Computed values

At the HSE06 level, a Ti$_{\mathrm{i}}$ center in 4H-silicon carbide (4H polytype, charge +1, spin 3/2, about C3v symmetry, nucleus: C with 4 Si at 1.84 to 1.98 Å and 1 Ti at 2.12 Å, 2.12 Å from the atom with the most spin, mean of 3 alike) shows an isotropic ¹³C hyperfine coupling constant of -2.23 MHz, a dipolar part of the ¹³C hyperfine interaction, (A∥ − A$_{iso}$)/2 of -1.24 MHz, a ∫(ρ↑ − ρ↓) dV over the atom's Voronoi cell of 0.140 electrons and an atomic p spin population ρ$_p$ (PAW sphere) of 0.045 electrons.